At the r²SCAN level, the vacancy–O complex (v_B–O_N) in c-BN (-2 charge state, C_3v configuration) shows an interatomic distance d_O–B from the defect O, averaged over 3 adjacent B atoms of 1.520 Å and a net μ_spin of 0 μB.